[rev-vdW-DF2] trigonal C2Nb3P2Ti (P3m1): electronic DOS in a window of about ±0.4 eV centered on the Fermi energy = 0.285 states/eV per atom
[optB88-vdW] PdZnIn4 (P4/mmm): electronic DOS in a window of about ±0.4 eV centered on the Fermi energy = 0.342 states/eV per atom
[SOGGA] monoclinic Al5Cr (C2/c), Pb substituting for Al (next to 9 Al and 3 Cr), 1 in 30: electronic DOS in a window of about ±0.4 eV centered on the Fermi energy = 0.417 states/eV per atom, net magnetic moment of the simulation cell (spin only) = 0.008 μB, largest atomic spin magnetic moment = 0.029 μB
[mBEEF] Hf6CuZn5 (C2/m): electronic DOS in a window of about ±0.4 eV centered on the Fermi energy = 0.684 states/eV per atom
[vdW-DF-C09] Rh2NiZn3 (P4/mmm): electronic DOS in a window of about ±0.4 eV centered on the Fermi energy = 0.651 states/eV per atom
[r²SCAN+rVV10] monoclinic C3N5Zr8 (Cm), neutral Zr vacancy (site 3 of 8), 48-atom cell: electronic DOS in a window of about ±0.4 eV centered on the Fermi energy = 0.209 states/eV per atom
[rVV10] orthorhombic MoNbSSe3 (Pmm2), neutral Se on the S site, 24-atom cell: electronic DOS in a window of about ±0.4 eV centered on the Fermi energy = 0.560 states/eV per atom
[r²SCAN+D3(BJ)-ATM+SOC] hexagonal BGe3Nb5 (P6_3/mcm), Sb substituting for Ge, 8.33% Sb: electronic DOS in a window of about ±0.4 eV centered on the Fermi energy = 0.475 states/eV per atom
[DFT-PBEsol] trigonal CoSe2Ti6 (P31m), neutral Ti vacancy (11-fold site), 27-atom cell: electronic DOS in a window of about ±0.4 eV centered on the Fermi energy = 0.876 states/eV per atom
[rev-vdW-DF2] ScHfPt4In2 (P-6m2), W substituting for Hf, 1 in 4: electronic DOS in a window of about ±0.4 eV centered on the Fermi energy = 0.507 states/eV per atom
[DFT-HSE06] tetragonal Br2Cl4K2W (I4/m), neutral Cu interstitial, 36-atom cell (remark: doubtful: the cells may be in different spin or electronic states, so their differences needn't come from the stated change): electronic DOS in a window of about ±0.4 eV centered on the Fermi energy = 0.115 states/eV per atom
[DFT-r2SCAN] monoclinic Al8CuRh2 (C2/m): electronic DOS in a window of about ±0.4 eV centered on the Fermi energy = 0.275 states/eV per atom
[DFT-HSE06] triclinic C6Nb4TaTi (P1), neutral C vacancy (next to 4 Nb and 2 Ta), 36-atom cell: electronic DOS in a window of about ±0.4 eV centered on the Fermi energy = 0.271 states/eV per atom
[r²SCAN+SOC] orthorhombic Ge4La3Pd2Pt2 (Immm): electronic DOS in a window of about ±0.4 eV centered on the Fermi energy = 0.610 states/eV per atom
[DFT-PBEsol] tetragonal AgZr2 (I4/mmm), Pb substituting for Ag, 1 in 9: electronic DOS in a window of about ±0.4 eV centered on the Fermi energy = 0.865 states/eV per atom
[vdW-DF3-opt2] rhombohedral AuPd2Si4 (R-3m), Ge substituting for Si (7-fold site), 1 in 28: electronic DOS in a window of about ±0.4 eV centered on the Fermi energy = 0.315 states/eV per atom
[DFT (LDA)] orthorhombic Al5Rh6Ti (Cmmm): electronic DOS in a window of about ±0.4 eV centered on the Fermi energy = 0.492 states/eV per atom
[DFT-r2SCAN] hexagonal Cu4PtSr (P-6m2), Ca substituting for Sr, 1 in 6: electronic DOS in a window of about ±0.4 eV centered on the Fermi energy = 0.274 states/eV per atom
[r²SCAN+rVV10] chi-Co3W, Pb substituting for W, 1 in 6: electronic DOS in a window of about ±0.4 eV centered on the Fermi energy = 0.726 states/eV per atom, spin polarization near the Fermi level = -24.00 %, net magnetic moment of the simulation cell (spin only) = 9.437 μB, largest atomic spin magnetic moment = 0.764 μB
[HSE12s] cubic Cu7Ir (Fm-3m), Ag substituting for Cu (next to 10 Cu and 2 Ir), 1 in 28: electronic DOS in a window of about ±0.4 eV centered on the Fermi energy = 0.291 states/eV per atom
[TM] hexagonal GaSb2Ti3Zr3 (P-62m): electronic DOS in a window of about ±0.4 eV centered on the Fermi energy = 0.582 states/eV per atom
[DFT-r2SCAN] triclinic CuLa8Sn2 (P-1), In substituting for Sn, 1 in 6: electronic DOS in a window of about ±0.4 eV centered on the Fermi energy = 1.056 states/eV per atom
[r²SCAN+SOC] GeSiCSn (Pm), neutral Ge vacancy (next to 3 Si and 1 Sn), 32-atom cell: electronic DOS in a window of about ±0.4 eV centered on the Fermi energy = 0.138 states/eV per atom
[DFT-PBEsol] RuRh4 (C2/m): electronic DOS in a window of about ±0.4 eV centered on the Fermi energy = 1.190 states/eV per atom